DFT results

Task: estimate the LDA result for La-substituted wurtzite AlN (16.7% cation-site substitution) ((0001)-oriented film at +3% biaxial strain, single Al$_{40}$La$_8$N$_{48}$ special quasirandom structure, monodomain) (remark: not checked against measurements).
Answer: elastic constant C11 248 GPa, elastic constant C12 103 GPa, elastic constant C13 103 GPa, elastic constant C33 249 GPa and elastic constant C44 85 GPa

Task: estimate the RPBE + harmonic transition-state theory on rescaled r2SCAN geometries and vibrations result for He migration by the interstitial mechanism in NiSi (Pnma) (on the way He takes a site of Si and pushes that atom out, in the fastest direction, along [010]) (remark: not checked against measurements; most of the impurity would be trapped at vacancies, so a measured diffusivity would be lower).
Answer: log10 of the diffusivity in m²/s (100 °C) -17.0, log10 of the diffusivity in m²/s (400 °C) -12.0, log10 of the diffusivity in m²/s (800 °C) -9.6, activation energy of diffusion (Arrhenius slope at 400 °C) 0.84 eV and log10 of the diffusion prefactor D0 in m²/s (400 °C) -5.7

Task: estimate the r2SCAN+rVV10 result for (CH3)3SiN(CH3)2 adsorbed on bare Cu(100) (undissociated, 0.99 molecules/nm²) (remark: this method missed its lab check).
Answer: adsorption energy (negative if bound) -1.08 eV

Task: estimate the HSE06 (partly with r2SCAN force constants) + T-matrix and Boltzmann transport result for the point defect Cd$_{\mathrm{Al}}$ in alpha-aluminum oxide (1E20 defects/cc, defect charge -1, free-carrier scattering off) (remark: the same calculation in r2SCAN missed its lab check on dopants that give free carriers; the defect's scattering is probably a little low).
Answer: mean phonon-defect scattering rate (2 THz) 2.0 ns⁻¹, mean phonon-defect scattering rate (3 THz) 56 ns⁻¹, mean phonon-defect scattering rate (4 THz) 250 ns⁻¹, mean phonon-defect scattering rate (6 THz) 92 ns⁻¹, mean phonon-defect scattering rate (8 THz) 100 ns⁻¹ and mean phonon-defect scattering rate (12 THz) 160 ns⁻¹

Q: What does r2SCAN+SOC give for Hf2CuGe4 (Cmcm) (r2SCAN structure, axes c < a < b)?
A: The product ρλ of resistivity and mean free path (constant mean free path, along a) is 17.5 ×10⁻¹⁶ Ω m², the product ρλ of resistivity and mean free path (constant mean free path, along b) is 50.0 ×10⁻¹⁶ Ω m², the product ρλ of resistivity and mean free path (constant mean free path, along c) is 20.4 ×10⁻¹⁶ Ω m² and the product ρλ of resistivity and mean free path (constant mean free path, from the conductivity's mean over directions) is 23.8 ×10⁻¹⁶ Ω m².

Task: estimate the harmonic transition-state theory on optB88-vdW//rev-vdW-DF2 result for SiN* dissociation to N* and Si* on the Al-terminated Al$_3$Ti(110) surface (remark: the same calculation in rev-vdW-DF2 missed its lab check on barriers).
Answer: log10 of the forward rate constant in s⁻¹ (200 °C) 7.2, log10 of the forward rate constant in s⁻¹ (300 °C) 8.1, log10 of the forward rate constant in s⁻¹ (400 °C) 8.8 and log10 of the backward rate constant in s⁻¹ (300 °C, per site at unit coverages) 8.3

Task: estimate the ωB97M-V//ωB97X-D3(BJ) result for the gas-phase dissociative electron attachment e⁻ + Cr(acac)3 → Cr(acac)2 + acac⁻ (acac: acetylacetonato) (remark: not checked against measurements).
Answer: thermochemical threshold energy at 0 K 0.54 eV

Q: What does ωB97M-V//r2SCAN+rVV10 give for the reaction nPrCOOH → C4H7O2* + H* (by O-H scission, opening one of the surface's Si-O bonds; nPrCOOH = butanoic acid) on methylated amorphous SiO2 (a model of SiOCH), with 2.8 Si-CH3 and 1.4 OH per nm² (1.45 nm² cell) (remark: r2SCAN+rVV10 missed its lab check on barriers; one patch of a glass that a learned potential made; the slab may have a lower form)?
A: The activation barrier (from the adsorbed state) is 1.74 eV and the transition-state energy (relative to the separated reactants) is 0.76 eV.

Task: estimate the LAK on r2SCAN geometries result for a Zn atom (bonded to 4 O at 1.90 to 2.03 Å) in amorphous GaZnO_x (Ga/Zn = 2/1) (pristine, quenched model 1) (remark: such values missed their lab check; a learned potential made the glass).
Answer: quadrupole coupling C_Q of ⁶⁷Zn 32.3 MHz

Q: What does r2SCAN-D4/SMD//B3LYP-D4 give for the aqueous cleavage of the Ge-H bond of GeH(GeH3)2-H (a cluster model of germanium) by water (helped by F⁻) (3 further explicit waters, etchant at 1 mol/L, direct path with no adduct) (remark: this method missed its lab check; ωB97M-V's barriers for Ge and SiGe are far above those from measured etch rates)?
A: The Gibbs energy barrier at 25 °C (largest rise from the reactants or any minimum reached first) is 144.6 kJ/mol and the log10 of the Eyring rate per bond in s⁻¹ (25 °C, 1 mol/L of etchant) is -12.5.

Task: estimate the r2SCAN+rVV10 result for Cu 6-atom cluster on dimerized Si(100)-(2×1) carrying a single H on every dimer atom (most stable flat-lying geometry) (remark: the flat form isn't level).
Answer: shortest Cu-Cu distance within the cluster 2.26 Å, shortest distance to a surface H atom 1.62 Å, net Bader charge on the cluster -0.25 e, net Hirshfeld spin moment on the cluster 0.0 μB and adhesion energy against the free cluster frozen in this shape (positive if bound) 6.43 eV

Q: What does rev-vdW-DF2 give for the band of the antisymmetric N-H stretch of NH2 bonded to N and Ru (one mode per cell) at the reacting site after the step N2H4 → NHNH2* + H* (N2H4 dissociates at a bond to H) on bare Ru(0001) (1.0 nm² cell) (remark: such values missed their lab check in r2SCAN+rVV10; the product may have lower forms)?
A: The harmonic wavenumber is 3329 cm-1.

Q: What does PW6B95-D3(BJ)//ωB97X-D3(BJ) give for the product complex of the gas-phase reaction Si(CH3)3(N(CH3)2) + Si(O)(OSiH3)3 → Si(CH2)(CH3)2(N(CH3)2) + Si(OH)(OSiH3)3 (doublet; second reactant: a molecular model of a non-bridging oxygen, which is an Si-O radical; surface modeled: silica) (remark: not checked against measurements)?
A: The enthalpy at 298 K relative to the separated reactants is -129.7 kJ/mol.

Q: What does rev-vdW-DF2 give for the band of the torsion of NH2 bonded to Ga (the 4th highest in wavenumber of 4 such; 2 modes per cell) on GaN(0001) with NH$_2$ and NH$_3$ coadsorbed in a 3:1 ratio and occupying all top-layer Ga sites (lateral cell size 1.0 nm²) (remark: the slab has an unscreened polarization field; less sure, as it couples to atoms that were held)?
A: The harmonic wavenumber (intensity-weighted mean) is 360 cm-1.

Q: What does PBE0-D3(BJ)/SMD//B3LYP-D4 give for the aqueous cleavage of the Si-O bond of SiH2(OSiH3)-OSiH3 (a cluster model of hydrogen silsesquioxane) by acid hydrolysis with H3O⁺ (associative pathway, 3 additional explicit waters, etchant concentration 1 mol/L) (remark: this method missed its lab check; probably too high, as the hydronium must stay beside the bond)?
A: The Gibbs energy of the reactant complex relative to the separated reactants (25 °C) is 36.7 kJ/mol, the Gibbs energy of the first transition state relative to the separated reactants (Si-O forms and H transfer, 25 °C) is 78.1 kJ/mol, the Gibbs energy of the intermediate relative to the separated reactants (adduct, 25 °C) is 69.5 kJ/mol, the Gibbs energy of the second transition state relative to the separated reactants (Si-O breaks and H transfer, 25 °C) is 79.6 kJ/mol and the Gibbs energy of the product complex relative to the separated reactants (25 °C) is 45.6 kJ/mol.

Q: What does rev-vdW-DF2 give for SiH$_2$F$_2$/Mo(110) (remark: this method missed its lab check on binding energies; some starts fell apart, so it may be short-lived)?
A: The harmonic free energy of adsorption at 10 Pa (200 °C) is -0.88 eV, the harmonic free energy of adsorption at 10 Pa (300 °C) is -0.63 eV and the harmonic free energy of adsorption at 10 Pa (400 °C) is -0.37 eV.

Task: estimate the RPBE//rev-vdW-DF2 result for the surface dissociation step CHNH* + * → CNH* + H* on N/Ti-terminated TiN(100).
Answer: activation barrier from the adsorbed reactant 1.62 eV

Task: estimate the HSE06 on r2SCAN geometries result for an O atom (bonded to 2 In and 1 Ga; 3.77 Å from the defect) at an O vacancy holding one H (charge +1; as H on metal; the missing O was bonded to 1 In, 1 Ga and 1 Zn; nearest metals Ga at 2.0 Å, In at 2.3 Å, Zn at 2.5 Å, Ga at 2.8 Å and Ga at 3.2 Å) in non-crystalline InGaZnO$_4$ (remark: such values missed their lab check; a learned potential made the glass; the sign means little, as η is near 1).
Answer: quadrupole coupling C_Q of ¹⁷O -4.89 MHz

Task: estimate the ωB97M-V//ωB97X-D3(BJ) result for the gas-phase dissociative electron attachment e⁻ + YH(vinyl)2 → Y(vinyl)2⁻ + H (remark: not checked against measurements).
Answer: thermochemical threshold energy at 0 K 2.50 eV

Q: What does LAK on r2SCAN geometries give for an O atom (bonded to 1 Ga and 3 Zn; 3.24 Å from the defect) at an O vacancy (charge 0; the missing O was bonded to 2 Ga and 1 Zn; nearest metals Ga at 1.4 Å, Zn at 1.8 Å, Ga at 2.1 Å, Ga at 3.3 Å and Zn at 3.3 Å) in amorphous GaZnO_x (Ga/Zn = 1/1) (remark: such values missed their lab check; a learned potential made the glass)?
A: The quadrupole coupling C_Q of ¹⁷O is -3.29 MHz.

Q: What does r2SCAN+rVV10//rev-vdW-DF2 give for Ta(CH$_3$)Cl$_2$ surface species on a TaSi$_2$(10-12) slab with silicon termination (remark: the same calculation in rev-vdW-DF2 missed its lab check; the surface itself rearranges)?
A: The formation energy (against Ta(s), CH4(g), HCl(g) and H2(g)) is -2.90 eV.

Q: What does r2SCAN+rVV10//rev-vdW-DF2 give for HF adsorbed on the silicon-terminated (021) face of the C49 polymorph of TiSi$_2$ (a axis shortest, b axis longest) (remark: the same calculation in rev-vdW-DF2 missed its lab check)?
A: The adsorption energy (negative if bound) is -0.26 eV.

Task: estimate the HSE06 on r2SCAN geometries result for an O atom (bonded to 2 Ga and 1 Zn; 2.69 Å from the defect) at an O vacancy (charge 0; the missing O was bonded to 1 In, 1 Ga and 1 Zn; nearest metals Zn at 1.7 Å, In at 2.0 Å, Ga at 2.6 Å, Zn at 3.2 Å and Ga at 3.6 Å) in a-In–Ga–Zn–O with cation ratio In:Ga:Zn = 1:3:2 (remark: such values missed their lab check; a learned potential made the glass; the sign means little, as η is near 1).
Answer: quadrupole coupling C_Q of ¹⁷O -6.12 MHz

Task: estimate the HSE06 on r2SCAN+rVV10 geometries result for the 180° domain wall on the (110) plane in tetragonal PbTiO$_3$ (with a and b clamped to SrTiO3) (remark: not checked against measurements).
Answer: wall energy 180.5 mJ/m²

Task: estimate the PBEsol result for a 6-atom Co cluster on bare monoclinic HfO2(-111) (lowest form found, unreacted with the surface) (remark: the same calculation in r2SCAN+rVV10 missed its lab check; a cluster changed between flat and heaped in this method; the flat form isn't level).
Answer: energy per atom relative to the bulk metal 1.85 eV, binding energy per atom against free atoms (positive if bound) 3.97 eV, energy to split into adsorbed clusters of 4 and 2 atoms 2.53 eV and energy to split into adsorbed clusters of 3 and 3 atoms 2.62 eV

Task: estimate the optB88-vdW//rev-vdW-DF2 result for the reaction Al(CH3CH(CH2)CH3)2(Me-amd)* → Al(CH3CH(CH2)CH3)2* + Me-amd* on Al-terminated θ-CuAl2(001) (Me-amd: N,N'-dimethylacetamidinate) (remark: the same calculation in rev-vdW-DF2 missed its lab check; the path may rise further; only an estimate, as no saddle converged).
Answer: activation barrier from the adsorbed reactant 0.99 eV and energy of the transition state relative to the gas-phase reactant -1.12 eV

Task: estimate the r2SCAN+rVV10 result for the reaction C=C + HF → C(F)-CH of one molecule with one C=C bond in amorphous C$_{96}$H$_{54}$ (a-C:H, [H] = 36 at.%) (lowest identified by screening such bonds) (remark: barely checked against measurements; the glass is a bond-switching model; probably about 0.2 eV too low, to judge by coupled cluster on molecules).
Answer: transition-state energy (relative to the free gas and the empty glass) 0.49 eV

Q: What does ωB97M-V//PBE0-D3(BJ) give for the gas-phase reaction CCl → C + Cl?
A: The bond dissociation enthalpy at 298 K is 408.3 kJ/mol, the Gibbs energy of reaction at 298 K and 1 bar is 379 kJ/mol, the Gibbs energy of reaction at 500 K and 1 bar is 358 kJ/mol and the Gibbs energy of reaction at 700 K and 1 bar is 337 kJ/mol.

Task: estimate the optB88-vdW//rev-vdW-DF2 result for CNCNC/Ni(111) (remark: the same calculation in rev-vdW-DF2 missed its lab check).
Answer: formation energy (against CH4(g), NH3(g) and H2(g)) 6.77 eV

Task: estimate the r2SCAN result for an O atom (bonded to 3 In; to 3 In and 1 Ga without the defect; 2.95 Å from the defect) at an O vacancy holding one H (charge -1; as H on metal; the missing O was bonded to 3 In; nearest metals In at 1.6 Å, In at 2.1 Å, Ga at 3.1 Å, In at 3.5 Å and In at 3.6 Å) in amorphous InGaO_x (In/Ga = 1/1) (remark: not checked against measurements; a learned potential made the glass; it may ionize in a larger cell; metals trap two of the electrons, and in HSE06 such forms are almost never as stable as charge +1; without the cell's charged background, about 0.2 eV higher per unit of positive charge; with the core hole its sign may differ).
Answer: initial-state O 1s binding-energy shift (relative to its element's mean in the defect-free film) -0.38 eV and initial-state O 1s binding-energy shift (relative to the same atom without the defect) -0.43 eV

Task: estimate the rev-vdW-DF2 result for carbon (P6$_3$/mmc) (graphite-type, tensile axis ∥ [10-10], all other σ$_{ij}$ = 0) (remark: the same calculation in r2SCAN+rVV10 missed its lab check).
Answer: ideal tensile strength (first peak of the true stress) 101.8 GPa

Task: estimate the PBE0-D3(BJ) result for the gas-phase reaction BF3 + NH3 → BF2(NH2) + HF (remark: not checked against measurements; the barrier from the reactants' complex may be much higher).
Answer: activation enthalpy at 298 K (one step, from separated reactants) 50.4 kJ/mol and activation entropy at 298 K and 1 bar (one step, from separated reactants) -145 J/(mol K)